Computed values

crystal & case & method & remark & s-channel spin population in the atom's projector augmented-wave sphere [electrons] & l = 1 projected spin population in the atom's PAW augmentation sphere [electrons] & atomic d spin population ρ$_d$ within the PAW radius [electrons] \\
\hline
amorphous InGaZnO4 (cooled at 270 K/ps) & In atom (neighbours O at 2.02, 2.09, 2.11, 2.17 and 2.22 Å; nearest metal Zn at 3.04 Å; 4.54 Å from the defect) at interstitial H (charge 0; as H on metal; nearest metals Zn at 1.7 Å, Zn at 1.9 Å, In at 2.7 Å, Ga at 2.9 Å and Ga at 3.1 Å) & HSE06 on r2SCAN geometries & a learned potential made the glass; the structure isn't a minimum in HSE06; this form is never the stable one in HSE06 & -0.001 & 0.000 & 0.001 \\